Crystal, Space group, System, Theory, Result
InGa4P5, R3m, -, r2SCAN, lowest optical phonon at the zone centre (negative if imaginary) 49.94 cm⁻¹; mean electronic relative permittivity 9.511; long-wavelength refractive index (mean over directions) 3.084
TaIrNiZn, I-4m2, -, SevenNet-l3i5 (machine-learned potential), lowest optical phonon at the zone centre (negative if imaginary) 95.14 cm⁻¹
W3VCN, Imm2, -, PBEsol, lowest optical phonon at the zone centre (negative if imaginary) 121.5 cm⁻¹
SnGe6Si, I-4, "(001) biaxial strain, ε = +3%", SevenNet-0 (machine-learned potential), lowest optical phonon at the zone centre (negative if imaginary) 63.65 cm⁻¹
RbNaMg2P2, P4mm, with the lattice vectors of KNaMg2P2, PBEsol, lowest optical phonon at the zone centre (negative if imaginary) 96.61 cm⁻¹; mean electronic relative permittivity 6.765; long-wavelength refractive index (mean over directions) 2.601
RbInBr6, P1, -, HSE06, lowest optical phonon at the zone centre (negative if imaginary) 14.19 cm⁻¹
In3AlAs2Sb2, Cmm2, uniaxial strain ε = -0.5% along [010], SevenNet-l3i5 (machine-learned potential), lowest optical phonon at the zone centre (negative if imaginary) 41.33 cm⁻¹
Pb2CdSSe2, I4mm, -, MACE-MPA-0 (machine-learned potential), lowest optical phonon at the zone centre (negative if imaginary) -34.31 cm⁻¹